{"formula": "zinc-blende aluminum monophosphide", "sg": "No. 216", "case": "Pt dopant on an Al site", "xc": "r²SCAN", "remark": "this charge state isn't settled", "shortest Pt–P separation, defect charge +1 [Å]": 2.32, "off-center distance of the Pt dopant, charge state +1 [Å]": 0.18, "shortest Pt–P separation, defect charge 0 [Å]": 2.35, "off-center distance of the Pt dopant, charge state 0 [Å]": 0.14, "shortest Pt–P separation, defect charge -1 [Å]": 2.34, "off-center distance of the Pt dopant, charge state -1 [Å]": 0.17}